First-principles data

SOGGA gives the (10-10) facet of Ti2Ni3Cu3 in R32, #155 (9.8-Å-thick slab) a vacuum work function of 4.28 eV.

r2SCAN predicts that GeC2Sn3Si2 in P1, #1 has a mean interatomic distance between carbon and its 4 nearest neighbouring atoms of 2.163 Å.

HSE06 gives CdZn4S2Te3 in Cm a formation enthalpy of -0.70 eV per atom.

LDA predicts that a two-dimensional structure of WSnS4 in Cm, #8 (1 ML) has an electronic density of states near the Fermi level (within about 0.2 eV) of 0.372 states/eV per atom.